First-principles data

When ZnAlGaO4 (Imma, No. 74) is calculated with SCAN+rVV10, the atomic volume is 9.8 Å3/atom.
When ordered Mg0.5Zn0.5S0.25Te0.75 (Pmm2, No. 25) is calculated with PBEsol+U, the atomic volume is 27.5 Å3/atom.
We ran HSE06 on SrSnSSe (Pmm2, No. 25) and found that its theoretical minimum direct band gap is 0.653 eV.
When CrMn2Ni (Fm-3m, No. 225) is calculated with LDA (remark: doubtful), the bulk modulus B0 is 192 GPa.
When CuGaAl (P4/nmm, No. 129) is calculated with PBEsol, the atomic volume is 15.6 Å3/atom.
We ran r2SCAN on lanthanum hafnium oxide (C2/m, No. 12) and found that its ΔHf is -3.68 eV/atom.
We ran r2SCAN on BaCaZnTe3 (Cmcm, No. 63) ([001]–[100] shear strain: +4.5%) and found that its static k value is 13.7.
When TiMo2SiC4 (P3m1, No. 156) is calculated with TM, the density of states N(E) averaged over approximately EF ± 0.2 eV is 0.464 states/eV per atom.